DFT (PBEsol) gives AlGa2InO6 [R3, no. 146] (under uniaxial strain of +1% in the [1-100] direction) an average electron effective mass of 0.24 m₀.